{"formula": "PbSi₄", "sg": "Imm2, No. 44", "case": "using the SnSi₄ cell parameters", "xc": "DFT-r2SCAN", "Voigt–Reuss–Hill shear modulus [GPa]": 50.80, "E_VRH [GPa]": 126.8, "ν_VRH": 0.248, "polycrystalline longitudinal sound velocity [km/s]": 5.689, "transverse sound velocity vt of the polycrystalline aggregate [km/s]": 3.294, "Debye temperature ΘD from the average sound velocity [K]": 384.6}